Computed values

| compound | space group | case | functional | remark | result |
|---|---|---|---|---|---|
| metallic silver | - | (001)-cut slab, ca. 12 Å thick | DFT-LDA | - | DOS within ~0.2 eV of EF 0.253 states/eV per atom |
| monoclinic MoReS2Se2 | #8 | two-dimensional structure, 2-layer slab | LDA+SOC | - | DOS within ~0.2 eV of EF 0.452 states/eV per atom |
| orthorhombic Fe2Co | #69 | - | GGA-PBEsol | - | DOS within ~0.2 eV of EF 0.784 states/eV per atom; Fermi-surface average of vF 3.572 10⁵ m/s; spin polarisation in the vicinity of the Fermi level -26.19 %; maximum local spin moment 2.460 Bohr magnetons |
| B20 nickel monosilicide(001) surface | - | 11.3 Å thick film | r²SCAN | - | DOS within ~0.2 eV of EF 0.313 states/eV per atom |
| trigonal Mn2NiO3 | #164 | - | GGA-PBE | - | DOS within ~0.2 eV of EF 1.089 states/eV per atom; spin polarisation in the vicinity of the Fermi level -31.87 %; maximum local spin moment 4.098 Bohr magnetons |
| LiMg2Sn | Cm | (010) surface, 10.0 Å film | GGA-PBEsol | - | DOS within ~0.2 eV of EF 0.346 states/eV per atom |
| trigonal HfTi2N3(10-10) surface | #164 | 7.9 Å thick film | GGA-PBEsol | - | DOS within ~0.2 eV of EF 0.505 states/eV per atom |
| rock-salt TiN | Fm-3m | - | GGA-PBEsol | - | DOS within ~0.2 eV of EF 0.420 states/eV per atom; Fermi-surface average of vF 7.112 10⁵ m/s |
| Fe3Sn | - | (0001)-cut slab, t ≈ 8 Å, outermost Sn atoms replaced with Ga | r²SCAN | - | DOS within ~0.2 eV of EF 0.773 states/eV per atom; spin polarisation in the vicinity of the Fermi level -52.63 %; maximum local spin moment 2.880 Bohr magnetons |
| orthorhombic TiMoSe4 | #51 | two-dimensional structure, 1L | DFT-LDA | - | DOS within ~0.2 eV of EF 0.567 states/eV per atom |
| hexagonal MnCo(11-20) surface | #187 | 4.9 Å thick film | r²SCAN | - | DOS within ~0.2 eV of EF 0.903 states/eV per atom; spin polarisation in the vicinity of the Fermi level -46.26 %; maximum local spin moment 3.769 Bohr magnetons |
| orthorhombic ordered W0.75Mo0.25Si2(010) surface | #71 | 3.9 Å thick film | vdW-DF-cx | - | DOS within ~0.2 eV of EF 1.083 states/eV per atom |
| monoclinic NaLiTi2O4 | #12 | - | GGA-PBEsol | - | DOS within ~0.2 eV of EF 0.441 states/eV per atom |
| hexagonal titanium(II) oxide(10-10) surface | #189 | 7.3 Å thick film | DFT-LDA | - | DOS within ~0.2 eV of EF 0.757 states/eV per atom |
| tetragonal TaNbN(100) surface | #129 | 4.7 Å thick film | GGA-PBE | - | DOS within ~0.2 eV of EF 0.795 states/eV per atom |
| SrSnP | P4/nmm | (100) surface, 8.6 Å film | PW91 | doubtful: the k-mesh, or the interpolation on it, may be too coarse | DOS within ~0.2 eV of EF 0.325 states/eV per atom |